Within derived from a search for surface states (r2SCAN), RaAgAuGeS4 (C2) is found to have a surface-to-bulk band gap ratio (semilocal DFT) of 100 %.
Within derived from a search for surface states (r2SCAN), CdSiP2 (I-42d) (remark: may differ on a face or cut of like energy) is found to have a surface-to-bulk band gap ratio (semilocal DFT) of 78 %.
CaMg2P2 (P-3m1) was studied in derived from a search for surface states (r2SCAN), where its surface-to-bulk band gap ratio (semilocal DFT) equals 100 %.
Within derived from a search for surface states (r2SCAN), MgBeTe2 (I-42d) (remark: may differ on a face or cut of like energy) is found to have a surface-to-bulk band gap ratio (semilocal DFT) of 100 %.
BeGa4P4Se (Pmn2_1) was studied in derived from a search for surface states (r2SCAN), where its surface-to-bulk band gap ratio (semilocal DFT) equals 98 %.
Within derived from a search for surface states (r2SCAN), Zn2P2O7 (zinc pyrophosphate) (C2/c) is found to have a surface-to-bulk band gap ratio (semilocal DFT) of 100 %.
Within derived from a search for surface states (r2SCAN), BeSi4O9 (C2) is found to have a surface-to-bulk band gap ratio (semilocal DFT) of 86 %.
Within derived from a search for surface states (r2SCAN+rVV10), MgBe4Se2S3 (P3m1) is found to have a surface-to-bulk band gap ratio (semilocal DFT) of 90 %.
Ca3Al2As2P2 (C2/c) was studied in derived from a search for surface states (r2SCAN), where its surface-to-bulk band gap ratio (semilocal DFT) equals 100 %.
CaGaAl3O7 (C2) was studied in derived from a search for surface states (r2SCAN), where its surface-to-bulk band gap ratio (semilocal DFT) equals 100 %.
Mg6SbAsN2 (P4/mmm) was studied in derived from a search for surface states (r2SCAN+rVV10) (remark: may differ on a face or cut of like energy), where its surface-to-bulk band gap ratio (semilocal DFT) equals 77 %.
Within derived from a search for surface states (r2SCAN), ZnAl2P2S (P3m1) is found to have a surface-to-bulk band gap ratio (semilocal DFT) of 83 %.